According to detailed balance with unit sticking on optB88-vdW//rev-vdW-DF2, CH3OH adsorbed on the Mo(321) surface (remark: the same calculation in rev-vdW-DF2 missed its lab check on binding energies) has a log₁₀ of the desorption rate coefficient in s⁻¹ at 200 °C of 5.7, a log₁₀ of the desorption rate coefficient in s⁻¹ at 300 °C of 7.5 and a log₁₀ of the desorption rate coefficient in s⁻¹ at 400 °C of 8.7.